Computed values

Ba$_{2}$CaUO$_{6}$ in C2/m, no. 12; r²SCAN; hole mass (at 12° from the normal to the bc plane): 2.1 m_e; hole mass (along b): 3.5 m_e; hole mass (at 12° from c): 3.9 m_e
VPO$_{4}$·2H$_{2}$O in P2$_{1}$/c, no. 14; r2SCAN+U; hole mass (at 13° from the normal to the ab plane): 3.6 m_e; hole mass (along b): 4.5 m_e; hole mass (at 13° from a): 7.6 m_e
Ag$_{4}$SiSe$_{4}$ in Cm, no. 8; r²SCAN; hole mass (at 14° from c): 0.94 m_e; hole mass (along b): 1.6 m_e; hole mass (at 14° from the normal to the bc plane): 3.9 m_e
C16H13IN2O in P-1; r2SCAN+rVV10; hole mass (along [110]): 5.0 m_e; hole mass (at 4° from [1−10]): 12 m_e